First-principles data

4H-SiC, erbium atom occupying a silicon lattice site (ErSi), 4H polytype, quasicubic silicon site, -1 charge state, defect density 1 × 10²⁰ cm⁻³, without phonon-electron scattering by PBEsol (partly with r2SCAN force constants) + T-matrix and Boltzmann transport (remark: the same calculation in r2SCAN missed its lab check on dopants that give free carriers; the defect's scattering is probably a little low; from a small supercell, whose images affect the defect strongly) → defect contribution to the mean phonon scattering rate at 2 THz 10 ns⁻¹, defect contribution to the mean phonon scattering rate at 3 THz 1100 ns⁻¹, defect contribution to the mean phonon scattering rate at 4 THz 97 ns⁻¹, defect contribution to the mean phonon scattering rate at 6 THz 63 ns⁻¹, defect contribution to the mean phonon scattering rate at 8 THz 86 ns⁻¹, defect contribution to the mean phonon scattering rate at 12 THz 84 ns⁻¹